First-principles data

Calculations on CoVSi2 [P4/mmm] with DFT (r2SCAN) yield a density of states within about 0.2 eV of the Fermi level of 0.756 states/eV per atom and a mean Fermi velocity of 2.413 10⁵ m/s.